Sr2AlNbO6 (space group P4/mmm) | WC | theoretical band gap: 0.46 eV
SnPtS$_{2}$Se$_{2}$ (space group Pm) | HSE06 | theoretical band gap: 0.78 eV
SiSn (space group P3m1) | B3LYP | theoretical band gap: 1.64 eV
Mo$_{3}$TiS$_{5}$Se$_{3}$ (space group P3m1) | optB88-vdW | theoretical band gap: 0.00 eV